DFT results

MgScTiS4 (space group Imma) | DFT-PBEsol | bulk elastic modulus: 74 GPa
WPt12Cu3 (space group P4/mmm) | hybrid DFT (HSE06) | bulk elastic modulus: 253 GPa
MgVGe (space group P4/nmm, tetragonal) | DFT-PBEsol | bulk elastic modulus: 97 GPa
PbSn₂HgTe₄ (space group P2/m, monoclinic) | DFT-PBEsol | bulk elastic modulus: 47 GPa
ZrNbSb (space group Pnma, orthorhombic) | MACE-MPA-0 (machine-learned potential) | bulk elastic modulus: 155 GPa
K₃H₂Cl (space group P3̄m1, trigonal) | DFT (r2SCAN) | bulk elastic modulus: 15 GPa
V₅Ga₂Si (space group I4/mcm, tetragonal) | DFT-PBEsol | bulk elastic modulus: 184 GPa
Nb2CrCo (space group P4/mmm) | DFT (r2SCAN) (remark: doubtful: a missing or small moment may come from starting with too little spin, or none) | bulk elastic modulus: 218 GPa